DFT results

formula  system  theory  remark  resistance–area product (RA) [fΩ m²]  1 − T̄ (T̄ = mean electron transmission probability) [%]  areal Landauer conductance [×10¹⁵ S/m²]
Si-terminated fluorite CoSi2(111) / 7 atomic planes of Ta-terminated rock-salt TaN(111) / Si-terminated fluorite CoSi2(111) junction  stack listed bottom to top, 9:13:9 surface unit cells, maximum strain 0.4%, twist between close-packed rows of successive crystals 14° then 14°, leads aligned  r2SCAN + Landauer transport  this method missed its lab check on sharp joins of pure metals; an idealized interface; a lower structure may exist  6.05  83.4  0.1377